| compound | case | theory | remark | result |
|---|---|---|---|---|
| gaseous HfF2(NMe2)2 | name: bis(dimethylamido)difluorohafnium | PBE0-D3(BJ)//ωB97X-D3(BJ) | not checked against measurements; the ion is at best metastable; a dipole-bound anion wouldn't show in this basis | EA_ad -0.18 eV |
| gaseous SiHMeCl | name: chlorohydrido(methyl)silicon | ωB97M-V//ωB97X-D3(BJ) | - | EA_ad 1.71 eV |
| gaseous Re(OH)4 | name: tetrahydroxorhenium | PBE0-D3(BJ)//ωB97X-D3(BJ) | not checked against measurements; a ground state's spin is unsure | EA_ad 1.56 eV; vertical electron detachment energy of the anion 2.07 eV |
| gaseous MnS | name: manganese monosulfide | PBE0-D3(BJ)//ωB97X-D3(BJ) | not checked against measurements; a ground state's spin is unsure | EA_ad 1.77 eV; vertical electron detachment energy of the anion 1.85 eV |
| gaseous MoCl2(NCMe) | name: (acetonitrile)dichloromolybdenum | PBE0-D3(BJ)//ωB97X-D3(BJ) | not checked against measurements; a ground state's spin is unsure | EA_ad 1.68 eV; vertical electron detachment energy of the anion 2.38 eV |
| gaseous SiMe2Cl | name: chlorodimethylsilicon | r2SCAN-D4//ωB97X-D3(BJ) | this method's mean absolute error is over its lab check's limit | EA_ad 1.31 eV |
| gaseous CF2ClCF2Cl | name: 1,2-dichlorotetrafluoroethane | PBE0-D3(BJ)//ωB97X-D3(BJ) | not checked against measurements | AEA (highly stretched anion) 0.85 eV; vertical photodetachment energy of the anion (markedly stretched structure) 3.12 eV |
| gaseous CHF2Cl | name: chlorodifluoromethane | PBE0-D3(BJ)//ωB97X-D3(BJ) | not checked against measurements | adiabatic electron affinity (anion is a weakly bound complex of fragments) 0.50 eV |
| gaseous SeH(tBu) | name: (tert-butyl)hydridoselenium | ωB97M-V//ωB97X-D3(BJ) | not checked against measurements; the ion is at best metastable | adiabatic electron affinity (anion is a weakly bound complex of fragments) -0.15 eV |
| gaseous NbF | name: niobium monofluoride | B2GP-PLYP-D3(BJ)//ωB97X-D3(BJ) | not checked against measurements; a ground state's spin is unsure | EA_ad 0.86 eV; vertical electron detachment energy of the anion 0.89 eV |
| gaseous AlMe2(CH2Ph) | name: (benzyl)dimethylaluminium | PBE0-D3(BJ)//ωB97X-D3(BJ) | not checked against measurements | EA_ad 0.30 eV; vertical electron detachment energy of the anion 1.01 eV |
| gaseous Zn(OH)(dmap) | name: (1-dimethylamino-2-propoxo)(hydroxo)zinc | r2SCAN-D4//ωB97X-D3(BJ) | not checked against measurements; the ion is at best metastable; a dipole-bound anion wouldn't show in this basis | EA_ad -0.06 eV |